MACE-MPA-0+D3(BJ) (machine-learned potential) predicts that O4 Si1 Sn1 in Cmmm (at 8 GPa) (remark: without LO-TO splitting) has a highest-frequency Γ mode without LO–TO splitting of 878 cm⁻¹.
DFT-PBE gives rocksalt titanium monocarbide in Fm-3m (remark: without LO-TO splitting) a highest-frequency Γ mode without LO–TO splitting of 512 cm⁻¹.
In experiments on unstrained BeO (bromellite, P63mc), the highest zone-centre phonon is 1097 cm⁻¹ (Raman). DFT-PBE gives wurtzite beryllia ((0001) plane strained biaxially by +2.4%) (remark: without LO-TO splitting) a highest-frequency Γ mode without LO–TO splitting of 834 cm⁻¹.
SevenNet-l3i5 (machine-learned potential) gives a sheet of Ga4TeSeS2 (remark: without LO-TO splitting) a highest-frequency Γ mode without LO–TO splitting of 293 cm⁻¹.